First-principles data

crystal	symmetry	theory	result
La8PtGa2	C2/m, No. 12	r2SCAN	mean atoms-in-molecules (AIM) charge on La 0.73 e; mean atoms-in-molecules (AIM) charge on Pt -2.27 e; mean atoms-in-molecules (AIM) charge on Ga -1.77 e
fcc ruthenium monohydride	-	r2SCAN	mean atoms-in-molecules (AIM) charge on Ru 0.18 e; mean atoms-in-molecules (AIM) charge on H -0.18 e
TlPbAlF6	Imma, No. 74	r2SCAN	mean atoms-in-molecules (AIM) charge on Tl 0.91 e; mean atoms-in-molecules (AIM) charge on Pb 1.63 e; mean atoms-in-molecules (AIM) charge on Al 2.64 e; mean atoms-in-molecules (AIM) charge on F -0.86 e
Ba2Ag6ZnGa	R-3m, No. 166	r2SCAN	mean atoms-in-molecules (AIM) charge on Ba 1.31 e; mean atoms-in-molecules (AIM) charge on Ag -0.46 e; mean atoms-in-molecules (AIM) charge on Zn 0.04 e; mean atoms-in-molecules (AIM) charge on Ga 0.09 e
CaPtCu	Imma	r2SCAN	mean atoms-in-molecules (AIM) charge on Ca 1.35 e; mean atoms-in-molecules (AIM) charge on Pt -1.20 e; mean atoms-in-molecules (AIM) charge on Cu -0.15 e
La2Ag3ZnGa4	P-4m2, No. 115	r2SCAN	mean atoms-in-molecules (AIM) charge on La 1.56 e; mean atoms-in-molecules (AIM) charge on Ag -0.75 e; mean atoms-in-molecules (AIM) charge on Zn -0.18 e; mean atoms-in-molecules (AIM) charge on Ga -0.17 e
NaHCl2	R-3m, No. 166	r2SCAN	mean atoms-in-molecules (AIM) charge on Na 0.89 e; mean atoms-in-molecules (AIM) charge on H 0.43 e; mean atoms-in-molecules (AIM) charge on Cl -0.66 e
Zr3Ir2In3	P-62m	r2SCAN	mean atoms-in-molecules (AIM) charge on Zr 1.60 e; mean atoms-in-molecules (AIM) charge on Ir -1.90 e; mean atoms-in-molecules (AIM) charge on In -0.33 e